DFT results

low quartz (silicon dioxide), (0001) facet, thickness t = 5.5 Å / r2SCAN / surface energy: 2.58 J/m² [experimental value: SiO2 (quartz, P3121): mean surface energy = 0.78 J/m² (powder)]
In3Al2P5 (R3m), (11-20) surface, 4.0 Å film / PBE (remark: doubtful: it includes the strain energy of another functional's geometry) / surface energy: 0.55 J/m²
Sc2AlN3 (#71), (001) facet, thickness t = 13.9 Å / PBE / surface energy: 2.57 J/m²
L12 FeNi3 (#221), (111) facet, thickness t = 6.0 Å / PBEsol / surface energy: 2.38 J/m²